According to r²SCAN+rVV10, anatase TiO2:Bi (2 Bi replacing Ti, 1 O vacancy, 16-formula-unit cell) (stress-free P-1 cell, most stable atomic arrangement found) (remark: not checked against measurements; the anatase cell is partly reconstructed) has an average Ti bond length of 1.937 Å, an ECN of Ti of 5.6, an average Bi bond length of 2.226 Å and an ECN of Bi of 5. According to r²SCAN+rVV10, the reaction MoO2Cl* + H2 → (MoO2Cl·H2)* (with its H-H bond parted) on amorphous MoO3 with 4.1 OH per nm² (a model of molybdenum's native oxide), carrying the product of O-H* + MoO2Cl2 → O-MoO2Cl* + HCl (A = 1.46 nm² per cell) (remark: a structure isn't fully relaxed; one patch of a glass that a learned potential made; the precursor's own reaction is doubtful) has a H-O distance at the transition state (a bond that the reaction forms, shorter of two) of 1.28 Å, a H-O distance at the transition state (a bond that the reaction forms, longer of two) of 1.33 Å, a H-H separation in the transition state, bond broken in the reaction of 1.03 Å and a lower bound on the saddle-point imaginary frequency of 1822 cm⁻¹. According to RPBE//rev-vdW-DF2, surface decomposition of Si2H6* to SiH3SiH2* + H* on the Si termination of NiSi2(111) has an ETS relative to the gas-phase reactant of 0.87 eV. According to r²SCAN+rVV10, Ga-doped wurtzite Al0.75Sc0.25N with Ga on 8.33% of cation sites ((0001) layer biaxially strained by +2%, one Al32Sc12Ga4N48 quasirandom cell, no configurational averaging) has a mean Z* of N normal to the c axis of -2.71 e and a mean c-axis Born effective charge of N of -2.91 e. At the HSE06-D3//r²SCAN+rVV10 level, atomic Cl adsorbed on AlN(0001), with NH2 on three in four of the top Al atoms and NH3 on the rest (coverage 1.00 per nm²) (remark: not checked against measurements; the slab has an unscreened polarization field) shows an electronic adsorption energy ΔE_ads, exothermic negative of -1.19 eV and an adsorption energy referenced to half a gas-phase Cl2 molecule of 0.13 eV. According to r²SCAN+rVV10 + transition-state theory with a kT/h prefactor, an N-Ga3 dangling bond near the polar GaN/SiO2 interfaces (0.9 Å into the GaN from interface 2, the N face, (000-1), of GaN against SiO2, total charge 0, reaction: N• + H2 → N-H + H) (remark: one path at one site in one model; a higher saddle may be missing; not checked against measurements) has a decadic logarithm of the forward rate constant in 1/s, corrected for zero-point energy, at 125 °C of -2.0, a decadic logarithm of the forward rate constant in 1/s, corrected for zero-point energy, at 400 °C of 4.3, a log10 of the ZPE-corrected reverse rate constant in s⁻¹ at 125 °C of -6.6 and a log10 of the ZPE-corrected reverse rate constant in s⁻¹ at 400 °C of 1.6. According to r²SCAN with spin–orbit coupling, K6ZnBi5 (Pmmn) (r²SCAN geometry, a < c < b setting) (remark: without dispersion, so weakly bound layers or chains may lie too far apart; its Fermi surface is small, so slight doping could change this greatly) has a specific Sharvin conductance, (111) plane of 0.0769 ×10¹⁵ S/m². According to DFT (r2SCAN), Si_Zn–N_O in wurtzite zinc monoxide (P63mc) (in the q = +1 charge state) has a Bader charge of one Zn atom 3.4 Å from the defect center of 1.27 e, a mean Bader charge on 2 O atoms at 3.4 Å from the defect centre of -1.27 e, a mean Bader charge on 2 Zn atoms at 3.8 Å from the defect centre of 1.28 e and a Bader charge of one Zn atom 4.0 Å from the defect center of 1.28 e. At the RPBE ΔSCF on r²SCAN+rVV10 geometries level, a Si atom (in C5H13O2Si; bonded to 2 O and C, and to 2 Mo of the surface) of reacted Si(nPr)(OMe)3 (split into C5H13O2Si (on Mo) and CH3O (on Mo)) on pristine Mo(110) (θ = 0.65 nm⁻²) (remark: its lab check passed, but had no case like this; other products may be lower) shows a Si 2p3/2 core-level binding energy relative to EF (calibrated against one experimental peak) of 100.84 eV. At the harmonic transition-state theory on optB88-vdW//rev-vdW-DF2 level, CH3NC(CH3)NCH* dissociation to CH3NC(CH3)NC* + H* on the NiAl(110) surface exposing both Al and Ni (remark: the same calculation in rev-vdW-DF2 missed its lab check on barriers) shows a log10 of the forward rate coefficient in s⁻¹ at 200 °C of 4.5, a log10 of the forward rate coefficient in s⁻¹ at 300 °C of 6.0, a log10 of the forward rate coefficient in s⁻¹ at 400 °C of 7.1 and a log10 of the backward rate constant in site⁻¹ s⁻¹ at 300 °C and unit coverages of 6.6. At the r²SCAN+rVV10 level, the reaction O-H* + RuCp2 → O-Ru(C5H5)* + CpH (RuCp2 = bis(cyclopentadienyl)ruthenium) on a-Al2O3 slab with 7.2 surface OH per nm² (A = 1.11 nm² per cell) (remark: one patch of a glass that a learned potential made; the slab has a lower form) shows a Bader charge of the reacting H atom at the transition state of 0.17 e and a Bader charge of the reacting Ru atom at the transition state of 0.79 e. According to LC-ωPBE-D3(BJ)/SMD//B3LYP-D4 with no outer waters and a literature proton hydration energy, the reaction [Mn(H2PO4)(H2O)5]⁺(aq) ⇌ [Mn(HPO4)(H2O)5](aq) + H⁺(aq) (ligand, in any protonation state: phosphate) (remark: the same calculation in ωB97M-V/SMD missed its lab check; the method's mean absolute error on like measurements is 4.1 log units) has an acidity constant pK_a at 25 °C of 7.0.